Simulation summary

formula & symmetry & system & method & remark & surface energy γ [J/m^2] \\
\hline
CoSc & Pm$\bar{3}$m, no. 221 & (211)-oriented surface & DFT-r2SCAN & - & 2.04 \\
Zn2Ti3O8 & P63mc & (0001) surface & r2SCAN+U & may be polar & 0.89 \\